Q: What does r2SCAN+U give for a random alloy of ZnV1.75Al0.25O4 [I41/a, no. 88]?
A: The net spin moment m_s is 0.00 Bohr magnetons per atom.

Task: estimate the r2SCAN+rVV10 result for GaS2 [P-1].
Answer: Ga RMS displacement per axis at 0 K 0.047 Å and S RMS displacement per axis at 0 K 0.056 Å

Task: estimate the r²SCAN result for LaIrSi [P21/c, no. 14].
Answer: principal EFG component V_zz at the Ir site 48.8 ×10²¹ V/m² and η_Q(Ir) 0.31

Q: What does r2SCAN with HSE06 band edges give for substitutional carbon on the oxygen site (C_O) in rock-salt strontia [Fm-3m, no. 225] (at the defect's most favorable μ limit) (remark: further charges may be stable)?
A: The defect formation energy ΔH_D,q (q = +2, E_F = E_V) is -0.83 eV.